r²SCAN run on GaSb (space group F-43m), Ga-site Zn in the core of the 90° Ga-core Shockley partial, Burgers vector 1/6⟨112⟩, line along ⟨110⟩, glide plane (111), core structure: glide set, with the double-period reconstruction, one defect per 17.3 Å of line finished: Zn nearest-neighbour distance at the dislocation core (q = -1) = 2.65 angstrom, Löwdin atomic charge of Zn at the dislocation core (defect charge state -1) = 1.15 e, distance r from the core center, most stable site, charge state -1 = 3.3 angstrom, percentage excess in Voronoi volume, in the pristine core, at its preferred site in charge state -1 = 6.4 %